Computed values

## tetragonal Ca2LuPt7P3 (space group #119)
DFT-PBEsol results
average volume per atom: 17.0 Å^3/atom

## C2H6Zn (space group P21/c)
rVV10 results
remark: doubtful: two programs disagree under rVV10
average volume per atom: 9.7 Å^3/atom